compound	symmetry	method	remark	result	measured
AsBa2BiH2Mg2	P2_1/m, #11	PET-OMAD-S (machine-learned potential)	-	isotropic shear modulus μ (Hill approximation) 18.42 GPa; Young's modulus E in the Hill approximation 45.77 GPa; highest Γ-point phonon frequency of the simulation cell 815.4 cm⁻¹; ν_VRH 0.243; polycrystalline longitudinal sound velocity 3.194 km s⁻¹; transverse acoustic velocity v_T in polycrystalline form 1.862 km s⁻¹	-
O3OsTl	R-3, #148	SevenNet-l3i5 (machine-learned potential)	-	isotropic shear modulus μ (Hill approximation) 12.87 GPa; Young's modulus E in the Hill approximation 33.99 GPa; single-crystal elastic constant C11 108.9 GPa; single-crystal elastic constant C12 70.09 GPa; single-crystal elastic constant C13 13.32 GPa; single-crystal elastic constant C33 15.93 GPa	-
MoTi4V	Amm2, #38	PET-OMat-S (machine-learned potential)	doubtful: the cell is unstable against strain in DFT	isotropic shear modulus μ (Hill approximation) 21.03 GPa; Young's modulus E in the Hill approximation 59.54 GPa; ν_VRH 0.415; polycrystalline longitudinal sound velocity 5.020 km s⁻¹; transverse acoustic velocity v_T in polycrystalline form 1.909 km s⁻¹; elastic Debye temperature θ_D 254.7 K	-
Al2AuTi3	P4/mmm, #123	EAM (force field)	-	isotropic shear modulus μ (Hill approximation) 20.63 GPa; Young's modulus E in the Hill approximation 56.05 GPa; single-crystal elastic constant C11 125.2 GPa; single-crystal elastic constant C12 35.43 GPa; single-crystal elastic constant C13 52.79 GPa; single-crystal elastic constant C33 73.57 GPa	-
chalcopyrite AgGaS2	I-42d, #122	DFT-r2SCAN	doubtful	isotropic shear modulus μ (Hill approximation) 20.33 GPa; Young's modulus E in the Hill approximation 55.54 GPa; single-crystal elastic constant C44 23.77 GPa; ν_VRH 0.366; polycrystalline longitudinal sound velocity 4.539 km s⁻¹; transverse acoustic velocity v_T in polycrystalline form 2.087 km s⁻¹	shear modulus 19 GPa, Young's modulus 52 GPa, C44 24.1 GPa (tetragonal, single crystal, 298 K), Poisson's ratio 0.37
AgCl6Cs2Pb	Fm-3m, #225	SevenNet-0 (machine-learned potential)	-	isotropic shear modulus μ (Hill approximation) 5.67 GPa; Young's modulus E in the Hill approximation 15.63 GPa; single-crystal elastic constant C11 28.72 GPa; single-crystal elastic constant C12 17.60 GPa; single-crystal elastic constant C44 5.75 GPa; ν_VRH 0.378	-
AlGaTe5	I-4, #82	PET-OMat-S (machine-learned potential)	-	isotropic shear modulus μ (Hill approximation) 16.48 GPa; Young's modulus E in the Hill approximation 35.93 GPa; highest Γ-point phonon frequency of the simulation cell 312.2 cm⁻¹; mixing enthalpy with respect to I4/m Ga2Te5 and I4/m Al2Te5 0.387 meV/atom; ν_VRH 0.090; polycrystalline longitudinal sound velocity 2.676 km s⁻¹	-
Ag3AuCu4Pt6	P1, #1	PET-OMAD-S (machine-learned potential)	-	isotropic shear modulus μ (Hill approximation) 45.76 GPa; Young's modulus E in the Hill approximation 126.8 GPa; highest Γ-point phonon frequency of the simulation cell 211.0 cm⁻¹; mixing enthalpy with respect to C2/m Pt3Ag2Cu2 and C2/m Pt3Au2Cu2 -2.031 meV/atom; ν_VRH 0.386; polycrystalline longitudinal sound velocity 3.930 km s⁻¹	-
Mo6Nb5Ta	Immm, #71	MACE-MPA-0 (machine-learned potential)	-	isotropic shear modulus μ (Hill approximation) 72.66 GPa; Young's modulus E in the Hill approximation 199.2 GPa; ν_VRH 0.371; polycrystalline longitudinal sound velocity 5.957 km s⁻¹; transverse acoustic velocity v_T in polycrystalline form 2.697 km s⁻¹; elastic Debye temperature θ_D 352.7 K	-
Co4CuTi5	P4/mmm, #123	EAM (force field)	-	isotropic shear modulus μ (Hill approximation) 31.18 GPa; Young's modulus E in the Hill approximation 86.38 GPa; single-crystal elastic constant C11 130.4 GPa; single-crystal elastic constant C12 123.2 GPa; single-crystal elastic constant C13 122.8 GPa; single-crystal elastic constant C33 130.4 GPa	-
Pb3Sn3Se2Te4	C2/m	PET-OMAD-S (machine-learned potential)	-	isotropic shear modulus μ (Hill approximation) 22.31 GPa; Young's modulus E in the Hill approximation 56.90 GPa; ν_VRH 0.275	-
Ge2IrNi	Pmc2_1, #26	PET-OMat-S (machine-learned potential)	-	isotropic shear modulus μ (Hill approximation) 61.73 GPa; Young's modulus E in the Hill approximation 162.8 GPa; ν_VRH 0.319; polycrystalline longitudinal sound velocity 4.575 km s⁻¹; transverse acoustic velocity v_T in polycrystalline form 2.360 km s⁻¹; elastic Debye temperature θ_D 320.1 K	-
Cd3Hg2S2Te3	Cm, #8	Stillinger-Weber (force field)	-	isotropic shear modulus μ (Hill approximation) 21.73 GPa; Young's modulus E in the Hill approximation 56.89 GPa; ν_VRH 0.309; polycrystalline longitudinal sound velocity 3.461 km s⁻¹; transverse acoustic velocity v_T in polycrystalline form 1.820 km s⁻¹; elastic Debye temperature θ_D 195.0 K	-
AcBaIO2	I4mm, #107	MACE-MPA-0 (machine-learned potential)	-	isotropic shear modulus μ (Hill approximation) 16.73 GPa; Young's modulus E in the Hill approximation 43.27 GPa; single-crystal elastic constant C11 90.29 GPa; single-crystal elastic constant C12 21.60 GPa; single-crystal elastic constant C13 14.09 GPa; single-crystal elastic constant C33 49.26 GPa	-
CdCsF5Rb2	Immm, #71	DFT-r2SCAN	-	isotropic shear modulus μ (Hill approximation) 14.39 GPa; Young's modulus E in the Hill approximation 38.21 GPa; ν_VRH 0.327; polycrystalline longitudinal sound velocity 3.530 km s⁻¹; transverse acoustic velocity v_T in polycrystalline form 1.788 km s⁻¹; elastic Debye temperature θ_D 216.4 K	-
Ge	P43212	GFN1-xTB (tight binding)	-	isotropic shear modulus μ (Hill approximation) 38.23 GPa; Young's modulus E in the Hill approximation 94.30 GPa; single-crystal elastic constant C11 137.2 GPa; single-crystal elastic constant C12 32.43 GPa; single-crystal elastic constant C13 32.17 GPa; single-crystal elastic constant C33 79.44 GPa	Ge (Fd-3m): shear modulus 54.8 GPa, Young's modulus 130 GPa
As4Be2SiSn	I-4, #82	DFT-PBEsol	-	isotropic shear modulus μ (Hill approximation) 48.64 GPa; Young's modulus E in the Hill approximation 119.6 GPa; single-crystal elastic constant C11 121.3 GPa; single-crystal elastic constant C12 51.29 GPa; single-crystal elastic constant C13 49.49 GPa; single-crystal elastic constant C33 120.3 GPa	-
NaLiRa2Ag2As4	C222	PET-MAD-S 1.6 (machine-learned potential)	-	isotropic shear modulus μ (Hill approximation) 26.82 GPa; Young's modulus E in the Hill approximation 67.45 GPa; highest Γ-point phonon frequency of the simulation cell 290.7 cm⁻¹; mixing enthalpy with respect to I-4m2 LiRaAgAs2 and I-4m2 NaRaAgAs2 -1.505 meV/atom; ν_VRH 0.258; polycrystalline longitudinal sound velocity 3.504 km s⁻¹	-
Al2As4Sr3	C2/m, #12	PET-OMat-S (machine-learned potential)	-	isotropic shear modulus μ (Hill approximation) 17.09 GPa; Young's modulus E in the Hill approximation 44.29 GPa; highest Γ-point phonon frequency of the simulation cell 362.4 cm⁻¹; ν_VRH 0.296; polycrystalline longitudinal sound velocity 3.767 km s⁻¹; transverse acoustic velocity v_T in polycrystalline form 2.029 km s⁻¹	-
Al2Ga4S5Se	Cm, #8	PET-MAD-S 1.6+D3(BJ) (machine-learned potential)	-	isotropic shear modulus μ (Hill approximation) 21.04 GPa; Young's modulus E in the Hill approximation 53.30 GPa; highest Γ-point phonon frequency of the simulation cell 446.1 cm⁻¹; ν_VRH 0.266	-
HZn2BO4	P21	MACE-MPA-0 (machine-learned potential)	-	isotropic shear modulus μ (Hill approximation) 21.82 GPa; Young's modulus E in the Hill approximation 51.79 GPa; ν_VRH 0.186	-
Br4Cl2PdTl2	I4/mmm, #139	PET-MAD-S 1.6 (machine-learned potential)	-	isotropic shear modulus μ (Hill approximation) 8.55 GPa; Young's modulus E in the Hill approximation 22.10 GPa; highest Γ-point phonon frequency of the simulation cell 332.1 cm⁻¹; ν_VRH 0.292; polycrystalline longitudinal sound velocity 2.241 km s⁻¹; transverse acoustic velocity v_T in polycrystalline form 1.215 km s⁻¹	-
OS3Si2	C2, #5	DFT-HSE06	-	isotropic shear modulus μ (Hill approximation) 25.78 GPa; Young's modulus E in the Hill approximation 60.44 GPa; mixing enthalpy with respect to I-42d SiS2 and I-42d SiO2 73.04 meV/atom; ν_VRH 0.172; polycrystalline longitudinal sound velocity 5.387 km s⁻¹; transverse acoustic velocity v_T in polycrystalline form 3.389 km s⁻¹	-
CdI6Sn2	C2/m, #12	PET-OMAD-S+D3(BJ) (machine-learned potential)	-	isotropic shear modulus μ (Hill approximation) 8.15 GPa; Young's modulus E in the Hill approximation 21.46 GPa; ν_VRH 0.318	-
AsCaLi	P4/nmm, #129	DFT-PBEsol	-	isotropic shear modulus μ (Hill approximation) 36.32 GPa; Young's modulus E in the Hill approximation 86.61 GPa; single-crystal elastic constant C11 108.0 GPa; single-crystal elastic constant C12 14.63 GPa; single-crystal elastic constant C13 30.04 GPa	-
CdMgS2	P-4m2, #115	DFT-PBEsol	-	isotropic shear modulus μ (Hill approximation) 17.80 GPa; Young's modulus E in the Hill approximation 48.59 GPa; mixing enthalpy with respect to F-43m CdS and F-43m MgS -0.248 meV/atom; ν_VRH 0.365; polycrystalline longitudinal sound velocity 4.865 km s⁻¹; transverse acoustic velocity v_T in polycrystalline form 2.245 km s⁻¹	-
La4PSb3	Cmmm	SevenNet-l3i5 (machine-learned potential)	-	isotropic shear modulus μ (Hill approximation) 28.19 GPa; Young's modulus E in the Hill approximation 72.52 GPa; highest Γ-point phonon frequency of the simulation cell 186.6 cm⁻¹; ν_VRH 0.286; polycrystalline longitudinal sound velocity 3.976 km s⁻¹; transverse acoustic velocity v_T in polycrystalline form 2.175 km s⁻¹	-
Co3IrNb4Pb4	P-43m, #215	DFT-PBEsol	-	isotropic shear modulus μ (Hill approximation) 61.81 GPa; Young's modulus E in the Hill approximation 164.5 GPa; highest Γ-point phonon frequency of the simulation cell 260.1 cm⁻¹; mixing enthalpy with respect to F-43m NbIrPb and F-43m NbCoPb 13.50 meV/atom; ν_VRH 0.331; polycrystalline longitudinal sound velocity 4.565 km s⁻¹	-
BaMgSi	Pnma, #62	DFT-r2SCAN	-	isotropic shear modulus μ (Hill approximation) 23.29 GPa; Young's modulus E in the Hill approximation 57.41 GPa; ν_VRH 0.233; polycrystalline longitudinal sound velocity 4.205 km s⁻¹; transverse acoustic velocity v_T in polycrystalline form 2.482 km s⁻¹; elastic Debye temperature θ_D 270.3 K	-
CoNiSe8V4	P-1, #2	MACE-MPA-0 (machine-learned potential)	-	isotropic shear modulus μ (Hill approximation) 42.06 GPa; Young's modulus E in the Hill approximation 104.2 GPa; highest Γ-point phonon frequency of the simulation cell 277.6 cm⁻¹; mixing enthalpy with respect to C2/m NiV2Se4 and C2/m CoV2Se4 0.386 meV/atom; ν_VRH 0.239; polycrystalline longitudinal sound velocity 4.357 km s⁻¹	-
Mg6SeTe5	C2/m, #12	HSE12	-	isotropic shear modulus μ (Hill approximation) 35.22 GPa; Young's modulus E in the Hill approximation 86.50 GPa; highest Γ-point phonon frequency of the simulation cell 295.2 cm⁻¹; mixing enthalpy with respect to Fm-3m MgSe and Fm-3m MgTe 14.58 meV/atom; ν_VRH 0.228; polycrystalline longitudinal sound velocity 4.581 km s⁻¹	-
InVSe2	P-6m2	PET-OMAD-S (machine-learned potential)	-	isotropic shear modulus μ (Hill approximation) 14.33 GPa; Young's modulus E in the Hill approximation 39.58 GPa; single-crystal elastic constant C11 104.8 GPa; single-crystal elastic constant C12 43.56 GPa; single-crystal elastic constant C13 22.20 GPa; single-crystal elastic constant C33 112.7 GPa	-